Simulation summary

Task: estimate the r²SCAN+rVV10 result for monoclinic (P21/c) Hf0.5Zr0.5O2 with Y on 6.25% of the cation sites and P on 6.25% of the cation sites (stress-free, one quasi-random Hf14Zr14Y2P2O64 cell).
Answer: mean static relative permittivity at constant strain 18.0, lowest principal low-frequency permittivity at constant strain, electronic plus ionic 15.2, intermediate principal static κ at fixed strain 17.6 and highest principal static relative permittivity at constant strain 21.3